{"formula": "SrW4Ge", "sg": "I4/mmm", "xc": "r2SCAN", "formation energy [eV/atom]": 0.1}
{"formula": "Ba3LaRu2O9", "sg": "P63/mmc", "xc": "r2SCAN", "formation energy [eV/atom]": -2.5}
{"formula": "ZnIn2SnO6", "sg": "Ibca", "xc": "r2SCAN+rVV10", "formation energy [eV/atom]": -1.8}
{"formula": "CuSiO", "sg": "C2", "case": "non-spin-polarized", "xc": "r2SCAN", "formation energy [eV/atom]": -1.5}
{"formula": "Y2Zn2O5", "sg": "Pnma", "xc": "r2SCAN", "formation energy [eV/atom]": -2.8}
{"formula": "LaPrAl2O6", "sg": "I-42m", "xc": "r2SCAN", "formation energy [eV/atom]": -3.6}
{"formula": "Fe3InN", "sg": "Pm-3m", "xc": "r2SCAN", "formation energy [eV/atom]": 0.0}
{"formula": "NbFe2Au7", "sg": "P4/nmm", "xc": "r2SCAN", "formation energy [eV/atom]": 0.0}
{"formula": "Th3Mo2Os5", "sg": "R-3m", "xc": "r2SCAN", "formation energy [eV/atom]": 0.0}
{"formula": "InGa3Sb4", "sg": "C2", "xc": "r2SCAN+rVV10", "formation energy [eV/atom]": -0.2}
{"formula": "Sc5C3As", "sg": "Pbam", "xc": "r2SCAN", "formation energy [eV/atom]": -0.8}
{"formula": "Nd2PdPb", "sg": "Pnma", "xc": "r2SCAN", "formation energy [eV/atom]": -0.7}